Computed values

Formula	Space group	Functional	Result
GdRuSi	P4/nmm	r2SCAN meta-GGA	modulus of rigidity 60 GPa; elastic modulus 150 GPa
ReNi4Ir3	P-4m2	DFT (PBE)	bulk modulus B0 286 GPa
K₂CaSnO₄	C2/m	r2SCAN meta-GGA	volume per atom 14.8 A^3/atom
Na₃PbF₆	P2₁/c	HSE06 hybrid DFT	calculated direct gap Eg^dir 1.30 eV
NiSnTe	Pmn2₁	r2SCAN meta-GGA	ΔEf -0.24 eV atom⁻¹
W₂Mo₂N₃F₉	P1	r²SCAN+U	calculated density 5.19 g/cm3; energy relative to competing phases 48 meV atom⁻¹
Fe₂CuBe₃	P6₃/mmc	DFT (PBE)	calculated density 5.92 g/cm3; energy relative to competing phases 73 meV atom⁻¹; atomisation energy per atom 4.22 eV atom⁻¹; density of states at the Fermi level 0.35 per eV per atom
Ca₂MnTeO₆	P2₁/c	r²SCAN+U	ΔEf -2.42 eV atom⁻¹